Simulation summary

Crystal	System	Method	Remark	Result
unsupported slab model of β-Ga2O3(100) built from 6 cation layers of the C2/m crystal	indexed on a 12.2 × 3.0 × 5.8 Å cell, 2×1 cell, with 1 × (O replaced by 2 Cl) on each face per 35 Å² cell	r2SCAN+rVV10	not checked against measurements	surface energy σ (mean of both faces, relative to the crystal and free HCl and H2O at 0 K) 0.62 J/m²; energy relative to the bulk β (C2/m) phase and free HCl and H2O at 0 K 114.2 meV per cation; ΔE per O → 2 Cl exchange vs. the bare slab (HCl in, H2O out, negative if favorable) -0.591 eV; absolute difference in E_vac between the top and bottom surfaces 0.00 eV; ionization potential change ΔI compared with the bare slab (bulk valence band top to vacuum level, both faces averaged) 1.87 eV
amorphous In-Ga-Zn oxide (In:Ga:Zn = 5:1:6)	Zn atom (bonded to 4 O; 3.48 Å from the defect) at an O vacancy holding one H (charge +1; as H on metal; the missing O was bonded to 1 In, 1 Ga and 2 Zn; nearest metals Ga at 1.8 Å, Zn at 2.0 Å, In at 2.1 Å, Zn at 2.7 Å and Zn at 3.0 Å)	r2SCAN meta-GGA	not checked against measurements; a learned potential made the glass; without the cell's charged background, about 0.2 eV higher per unit of positive charge; with the core hole its sign may differ	initial-state Zn 1s core-level binding energy shift relative to the Zn average in the defect-free film -0.03 eV; initial-state Zn 1s core-level binding energy shift relative to the same atom in the defect-free structure 0.09 eV